Crystal, Functional, Remark, Adatom migration barrier for hopping in the second most favorable direction [eV]
single P adatom on uncoated InAs(110), HSE06//r2SCAN+rVV10, "the same calculation in r2SCAN+rVV10 missed its lab check on barriers; the adatom is metastable, as it's lower once it enters or rearranges the surface; it may sink or react before it hops", 1.199